Computed values

With SevenNet-0 (machine-learned potential), we obtain for ZrMoGe4 (space group Cmmm, no. 65) a formation energy of -0.30 eV per atom.
With DFT-HSE06, we obtain for PdCuZn2 (space group Fm-3m, no. 225) (remark: doubtful: it includes the strain energy of another functional's geometry) a formation energy of -0.40 eV per atom.
With DFT (LDA), we obtain for In2SiSTe2 (space group P3m1, no. 156) (remark: doubtful: it relaxed to a cell whose proportions differ from the given one's by over 8%) a formation energy of -0.19 eV per atom.
Calculations on Sc3IrRh2Ga3 (space group P-62m, no. 189) with DFT-PBEsol yield a formation energy of -0.85 eV per atom.
With DFT-r2SCAN, we obtain for CuIn3Sb2S2 (space group P-4m2, no. 115) a formation energy of -0.36 eV per atom.
With DFT-HSE06, we obtain for Cu2HgSnTe4 (space group I-42m, no. 121) a formation energy of -0.27 eV per atom.
With PET-OMat-S (machine-learned potential), we obtain for MgGePAs (space group R3m, no. 160) a formation energy of -0.23 eV per atom.
With optPBE-vdW, we obtain for MoIrGeSi (space group Cmmm, no. 65) a formation energy of -0.12 eV per atom.
Calculations on inverse perovskite Ba3PbO (space group Pm-3m) with MACE-MPA-0 (machine-learned potential) yield a formation energy of -1.40 eV per atom.
With r2SCAN+D3(BJ), we obtain for beryllium selenide (space group P4_2/mnm, no. 136) a formation energy of -0.86 eV per atom.
Calculations on pyrite-type MgSe2 (space group Pa-3) with DFT-PBEsol yield a formation energy of -0.84 eV per atom.
With PET-MAD-S 1.6 (machine-learned potential), we obtain for FrKBrCl (space group P2/m, no. 10) a formation energy of -2.07 eV per atom.
With DFT-PBEsol, we obtain for MgSc2Pd3 (space group P4/mmm, no. 123) a formation energy of -0.85 eV per atom.
Calculations on BaZn3Si (space group R3m, no. 160) with DFT-PBEsol yield a formation energy of -0.05 eV per atom.
Calculations on SrPbTeO6 (space group P312) with rev-vdW-DF2 (remark: doubtful: it includes the strain energy of another functional's geometry) yield a formation energy of -1.65 eV per atom.
With LAK, we obtain for TiMo2AlC2 (space group P63/mmc) (remark: doubtful: it includes the strain energy of another functional's geometry) a formation energy of -0.49 eV per atom.
With DFT-PBEsol, we obtain for Be2TeO (space group Cm, no. 8) a formation energy of -1.27 eV per atom.
Calculations on Cu2CdSnSeS3 (space group Cm, no. 8) with MACE-MPA-0 (machine-learned potential) yield a formation energy of -0.41 eV per atom.
With DFT-HSE06, we obtain for Ti3Pt (space group Pm-3n, no. 223) a formation energy of -0.70 eV per atom.
With DFT-r2SCAN, we obtain for Cu2HgGeTe3Se (space group Cm, no. 8) a formation energy of -0.18 eV per atom.
Calculations on Al2B4AsP5 (space group Cm, no. 8) with RPA@r2SCAN yield a formation energy of -0.31 eV per atom.
Calculations on RhAsSe (space group P2_13, no. 198) with optB86b-vdW (remark: doubtful: it includes the strain energy of another functional's geometry) yield a formation energy of -0.57 eV per atom.
Calculations on RhGa2In (space group I-4m2, no. 119) with DFT-PBEsol yield a formation energy of -0.13 eV per atom.
With SevenNet-l3i5 (machine-learned potential), we obtain for RbTaF6 (space group Fm-3m) a formation energy of -3.30 eV per atom.
Calculations on Sr2RhZn (space group Amm2, no. 38) with vdW-DF2 yield a formation energy of -0.55 eV per atom.
Calculations on In4Sn3Pb (space group C222) with AM05 yield a formation energy of 0.01 eV per atom.
Calculations on Sc2NiPd (space group P4/mmm, no. 123) with DFT-r2SCAN yield a formation energy of -0.71 eV per atom.
Calculations on MgCd2ZnO4 (space group Imma, no. 74) with MACE-MPA-0 (machine-learned potential) yield a formation energy of -1.60 eV per atom.
Calculations on WMoRu4Ir2 (space group Amm2) with MS-PBEl (remark: doubtful: it includes the strain energy of another functional's geometry) yield a formation energy of -0.25 eV per atom.
With DFT-HSE06, we obtain for ScAgTe2 (space group P-3m1) (remark: doubtful: it includes the strain energy of another functional's geometry) a formation energy of -0.98 eV per atom.
With SevenNet-l3i5 (machine-learned potential), we obtain for TaMoCo4 (space group F-43m, no. 216) a formation energy of -0.19 eV per atom.
Calculations on SrPbS2 (space group P4/mmm, no. 123) with PET-OMat-S (machine-learned potential) yield a formation energy of -1.36 eV per atom.